Simulation summary

- trigonal Pd2Au7 (P-31m): DFT-r2SCAN shortest Pd–Au distance 2.85 Å, nearest-neighbour Au–Au distance 2.86 Å
- cubic CuGaCr4Te8 (F-43m): r²SCAN+rVV10 bulk elastic modulus 61 GPa
- TaRhSi (Pnma): DFT-r2SCAN elastic constant C11 397 GPa, elastic constant C12 201 GPa, elastic constant C13 155 GPa, elastic constant C22 367 GPa, elastic constant C23 189 GPa, elastic constant C33 449 GPa
- orthorhombic La2Fe5Si4 (Fmmm): DFT-r2SCAN volume magnetization μ0M 0.15 T, degree of spin polarisation at the Fermi energy -11 %
- monoclinic C6H6AgNO4 (P2_1/c): r²SCAN+rVV10 elastic constant C44 19.8 GPa, elastic constant C55 14.4 GPa, elastic constant C66 7.5 GPa, elastic constant C15 -3.0 GPa, elastic constant C25 -15.3 GPa, elastic constant C35 -12.3 GPa
- AlRhCl6 (C2): r²SCAN+rVV10 shifted to the HSE06 gap refractive index at 589 nm normal to the ab plane 2.00, refractive index for 589 nm light polarised parallel to the a-axis 2.12, RI at 589 nm (along b) 2.12
- orthorhombic Ho2Rh3Ge5 (Ibam): DFT-r2SCAN Ho 5d projected DOS at the Fermi level (states/eV per Ho atom) 0.46, Rh 4d projected DOS at the Fermi level (states/eV per Rh atom) 0.56, Ge 4s projected DOS at the Fermi level (states/eV per Ge atom) 0.045, Ge 4p projected DOS at the Fermi level (states/eV per Ge atom) 0.27
- orthorhombic ordered HfGa0.5Al2.5 (Pbam): DFT-r2SCAN 3p-projected electron count per Al site in the occupied bands 2.1, centroid of the occupied Al 3p PDOS (EF = 0) -4.38 eV